{"formula": "Al6C3N2", "sg": "R-3m", "case": "V substituting for Al (next to 1 N), 1 in 24", "xc": "r²SCAN", "remark": "doubtful: the moment doesn't fit the electron count, so bands are partly filled on this k-mesh", "total spin moment per cell [Bohr magnetons]": 2.25, "largest local spin magnetic moment μ_spin [Bohr magnetons]": 1.534}
{"formula": "monoclinic Ba2CoSi2O7", "case": "point defect F_O (site 2 of 4), 1-in-28 replacement", "xc": "PBEsol", "total spin moment per cell [Bohr magnetons]": 11, "largest local spin magnetic moment μ_spin [Bohr magnetons]": 2.397}
{"formula": "ordered Ga0.75Al0.25P", "sg": "No. 156", "case": "point defect Va_Ga (q = 0) (site 6 of 6), supercell size: 48 atoms", "xc": "r²SCAN", "remark": "doubtful", "total spin moment per cell [Bohr magnetons]": 0.983}
{"formula": "Li4RuH6", "sg": "R-3c", "case": "neutral Li vacancy (6-fold site), 44-atom cell", "xc": "r²SCAN", "total spin moment per cell [Bohr magnetons]": 1, "largest local spin magnetic moment μ_spin [Bohr magnetons]": 0.272}
{"formula": "1T-VSe2", "sg": "No. 164", "case": "point defect Ge_Se, 1-in-18 replacement", "xc": "HSE06+D3(BJ)", "remark": "doubtful", "total spin moment per cell [Bohr magnetons]": 6.314, "largest local spin magnetic moment μ_spin [Bohr magnetons]": 1.723}
{"formula": "IrNi2AgO6", "sg": "No. 146", "case": "point defect Co_Ni (3-fold site), dopant: Co, 12.5%", "xc": "HSE06", "remark": "doubtful", "total spin moment per cell [Bohr magnetons]": 11, "largest local spin magnetic moment μ_spin [Bohr magnetons]": 1.710}
{"formula": "RbGdTe4", "sg": "P4/nbm", "case": "Sr substituting for Gd, 1 in 4", "xc": "PBEsol", "remark": "doubtful", "total spin moment per cell [Bohr magnetons]": 20.62, "largest local spin magnetic moment μ_spin [Bohr magnetons]": 6.961}
{"formula": "gamma-InSe", "sg": "No. 160", "case": "point defect Au_In (site 2 of 2), dopant: Au, 25%", "xc": "optB88-vdW", "total spin moment per cell [Bohr magnetons]": 0.039, "largest local spin magnetic moment μ_spin [Bohr magnetons]": 0.017}
{"formula": "hexagonal MoSi2", "case": "point defect Mn_Mo, 1-in-9 replacement", "xc": "r²SCAN", "total spin moment per cell [Bohr magnetons]": 1.001, "largest local spin magnetic moment μ_spin [Bohr magnetons]": 1.688}
{"formula": "CoMn2TiO6", "sg": "No. 146", "case": "point defect Mg_Mn (site 1 of 2), 1-in-8 replacement", "xc": "N12", "total spin moment per cell [Bohr magnetons]": 13, "largest local spin magnetic moment μ_spin [Bohr magnetons]": 2.958}
{"formula": "VPt9Pd2", "sg": "No. 123", "case": "point defect Fe_V, 1-in-4 replacement", "xc": "OFR2", "remark": "doubtful", "total spin moment per cell [Bohr magnetons]": 5.923}
{"formula": "KBe4As3", "sg": "P4/mmm", "case": "neutral K vacancy, 32-atom cell", "xc": "r²SCAN", "remark": "doubtful", "total spin moment per cell [Bohr magnetons]": 0.329, "largest local spin magnetic moment μ_spin [Bohr magnetons]": 0.021}
{"formula": "Ba3GeO5", "sg": "No. 215", "case": "point defect In_Ge, 1-in-4 replacement", "xc": "PBEsol", "total spin moment per cell [Bohr magnetons]": 1, "largest local spin magnetic moment μ_spin [Bohr magnetons]": 0.239}
{"formula": "CuInSiO4", "sg": "No. 74", "case": "point defect Ga_Si, 1-in-6 replacement", "xc": "PBEsol", "total spin moment per cell [Bohr magnetons]": 0.927, "largest local spin magnetic moment μ_spin [Bohr magnetons]": 0.241}
{"formula": "ordered Mg0.75Cd0.25Te", "sg": "No. 115", "case": "point defect Sb_Te (next to 2 Cd and 2 Mg), 1-in-16 replacement", "xc": "PBEsol", "remark": "doubtful", "total spin moment per cell [Bohr magnetons]": 0.333, "largest local spin magnetic moment μ_spin [Bohr magnetons]": 0.099}
{"formula": "Cd4ZnS5", "sg": "I-4", "case": "As substituting for S (next to 4 Cd), 1 in 15", "xc": "LAK", "total spin moment per cell [Bohr magnetons]": 1, "largest local spin magnetic moment μ_spin [Bohr magnetons]": 0.301}
{"formula": "Ba2ScBiO6", "sg": "No. 148", "case": "point defect Va_Ba (q = 0), supercell size: 30 atoms", "xc": "PBEsol", "remark": "doubtful: the moment doesn't fit the electron count, so bands are partly filled on this k-mesh", "total spin moment per cell [Bohr magnetons]": 1.363, "largest local spin magnetic moment μ_spin [Bohr magnetons]": 0.228}
{"formula": "Al2O3", "sg": "No. 60", "case": "point defect Se_Al, 1-in-16 replacement", "xc": "r²SCAN", "total spin moment per cell [Bohr magnetons]": 1, "largest local spin magnetic moment μ_spin [Bohr magnetons]": 0.321}
{"formula": "MgY2HfO6", "sg": "P21/c", "case": "neutral Mg vacancy, 40-atom cell", "xc": "HLE16", "total spin moment per cell [Bohr magnetons]": 2, "largest local spin magnetic moment μ_spin [Bohr magnetons]": 0.317}
{"formula": "α-Zn3V2O8", "case": "point defect Au_Zn (site 2 of 2), 1-in-6 replacement", "xc": "PBEsol", "total spin moment per cell [Bohr magnetons]": 1, "largest local spin magnetic moment μ_spin [Bohr magnetons]": 0.442}
{"formula": "Ti6Al2O", "sg": "Fm-3m", "case": "neutral Al vacancy, 36-atom cell", "xc": "LDA", "remark": "doubtful: the moment doesn't fit the electron count, so bands are partly filled on this k-mesh", "total spin moment per cell [Bohr magnetons]": 1.964, "largest local spin magnetic moment μ_spin [Bohr magnetons]": 0.116}
{"formula": "Ba3Sc2Sb4", "sg": "C2/m", "case": "neutral Sb vacancy (3-fold site), 36-atom cell", "xc": "r²SCAN", "total spin moment per cell [Bohr magnetons]": 1, "largest local spin magnetic moment μ_spin [Bohr magnetons]": 0.176}
{"formula": "c-Zr3N4", "sg": "I-43d", "case": "Li substituting for Zr, 1 in 12", "xc": "r2SCAN+rVV10", "remark": "doubtful: the cell isn't fully relaxed", "total spin moment per cell [Bohr magnetons]": 0.771, "largest local spin magnetic moment μ_spin [Bohr magnetons]": 0.113}
{"formula": "triclinic NbS3", "case": "point defect Cr_Nb (site 1 of 2), 1-in-8 replacement", "xc": "r2SCAN+rVV10", "total spin moment per cell [Bohr magnetons]": 3, "largest local spin magnetic moment μ_spin [Bohr magnetons]": 2.773}